{"compound": "Ta2Mo3CrC6", "space_group": "P3m1", "system": "neutral Ta vacancy (site 1 of 2), 48-atom cell", "method": "r2SCAN", "mean outward shift of the defect site's first shell of neighbours [Å]": 0.086, "largest shift of a host atom [Å]": 0.183}
{"compound": "monoclinic LuO2(010) slab", "space_group": "No. 12", "system": "7.1 Å slab", "method": "r2SCAN+SOC", "electron affinity [eV]": 1.46}
{"compound": "monoclinic GeSi13", "space_group": "No. 8", "system": "Ga_Si (site 7 of 7), 1 out of 65", "method": "HSE06", "calculated widest gap near the Fermi level [eV]": 0.809, "calculated gap between filled and empty levels [eV]": 0.000}
{"compound": "rhombohedral uranyl fluoride", "space_group": "No. 166", "system": "atomically thin sheet, layer count 2", "method": "r2SCAN+rVV10+SOC", "cleavage energy [J/m2]": 0.22}
{"compound": "LiH3SO", "space_group": "C2/m", "method": "HSE06+D3", "calculated band gap [eV]": 5.65}
{"compound": "InAlGa3Sb5", "space_group": "Cm", "method": "MGGAC", "electron effective mass [m_e]": 0.17}
{"compound": "LaNiIn", "space_group": "P31m", "method": "LDA", "density of states within about 0.4 eV of the Fermi level [states/eV per atom]": 0.731}
{"compound": "rhombohedral Al6C3N2", "space_group": "No. 166", "system": "In_Al (next to 1 C and 3 N), 1 out of 18", "method": "rMS-RPBEl", "remark": "doubtful: it includes the strain energy of another functional's geometry", "substitution energy [eV]": 2.37}